formula	symmetry	theory	E_form [eV/atom]
ScTaO4	I41md	GGA-PBEsol	-3.26